{"compound": "HgZn5Se6", "space_group": "P3m1, No. 156", "system": "using the HgZn5S6 cell parameters", "method": "DFT-r2SCAN", "⟨dNN⟩ [Å]": 2.350, "average Se-site bond length (4 nearest neighbors) [Å]": 2.376}
{"compound": "NaSrAlF6", "space_group": "P312", "method": "PET-MAD-S 1.6 (machine-learned potential)", "B0 [GPa]": 62}
{"compound": "Zr3TiN", "space_group": "Pm-3m, No. 221", "method": "DFT-PBEsol", "calculated band gap [eV]": 0.00}
{"compound": "SrP", "space_group": "P-6m2, No. 187", "method": "TASK", "calculated band gap [eV]": 1.32}
{"compound": "Li2InCl3", "space_group": "P-4m2", "system": "at 4 GPa", "method": "DFT-r2SCAN", "frequency of the lowest Γ-point optical mode (negative values denote imaginary frequencies) [cm-1]": 28.84, "ε∞ (isotropic average)": 3.769, "static refractive index n(0) averaged over directions": 1.941, "birefringence (ne − no)": -0.174}
{"compound": "Sr2HfAlO6", "space_group": "Fm-3m, No. 225", "method": "SCAN", "cell volume per atom [Å³ per atom]": 12.2}
{"compound": "MoIr2", "space_group": "Cmcm, No. 63", "method": "MACE-MPA-0 (machine-learned potential)", "cell volume per atom [Å³ per atom]": 14.7}
{"compound": "Cs2CdTe2", "space_group": "Ibam, No. 72", "method": "PET-MAD-S 1.6 (machine-learned potential)", "remark": "without LO-TO splitting", "highest-frequency Γ mode without LO–TO splitting [cm-1]": 152}